Computed values

| crystal | symmetry | system | method | result |
|---|---|---|---|---|
| Ba₃Ti₂GeO₉ | P3̄m1 | - | r²SCAN | calculated density 6.43 g/cm³; energy of cohesion 6.05 eV per atom |
| HeCs2PdI6 | Fm-3m | element: Cs | PBEsol, harmonic | lowest q = 0 optical phonon frequency ω calculated with PBEsol (imaginary frequencies given as negative) 23 cm-1; GGA-PBEsol frequency of the top Gamma-point phonon excluding the LO shift 224 cm-1; minimum phonon wavenumber over wave vectors that double the unit cell (DFT-PBEsol, negative when imaginary) 20 cm-1; most negative imaginary-mode wavenumber calculated with the PBEsol functional (0 if none) 0 cm-1; PBEsol highest phonon frequency ω_max 224 cm-1; mean vibrational frequency calculated with the PBEsol functional 88 cm-1 |
| NbS2F2 | P-1 | - | r2SCAN+rVV10 | calculated density 3.91 g/cm³; decomposition energy (negative if stable) 14 meV atom⁻¹; energy of cohesion 5.01 eV per atom |
| RbBa4B3N6 | Im-3m | - | r²SCAN | net spin moment 0.00 μB per atom |
| zirconium silicon telluride (ZrSiTe) | P4/nmm | - | PBEsol with the coupling to phonons | Sommerfeld constant γ 0.71 mJ/(mol K²) |
| Li₂HgSiTe₄ | I4̄2m | gap: HSE06, wavelength: 2000, thickness: 500 | r2SCAN+rVV10 with independent particles and HSE06's gap | independent-particle electronic dielectric constant 7.57 |
| MgBeW₂N₄ | R3m | - | B3LYP | calculated smallest valence-to-conduction band separation at the same k-point 1.34 eV; calculated density 9.99 g/cm³ |
| Ba₆AuInN₂ | Cm | - | PBEsol | cell volume per atom 32.9 Å³ per atom |
| CsLaF₄ | P4/mmm | - | r2SCAN, of the electrons alone, at long wavelengths | index of refraction 1.530; n_max − n_min 0.016 |
| Cs2Se | Pnma | - | a calculation of effective masses (r2SCAN on HSE06+D3's structure, without spin-orbit coupling) | average hole effective mass 2.07 mₑ; conduction-band density of states effective mass 0.31 mₑ; electron effective mass in the lightest direction 0.31 mₑ; electron effective mass in the heaviest direction 0.35 mₑ; splitting between the lowest and next conduction bands at the conduction band minimum 0.22 eV; DOS effective mass md* for holes 3.34 mₑ |
| Si6B2As4O21 | P3 | - | r²SCAN | ΔEf -2.37 eV per atom |
| SrCdO₂ | I4₁/amd | - | HSE06 | net spin moment 0.00 μB per atom |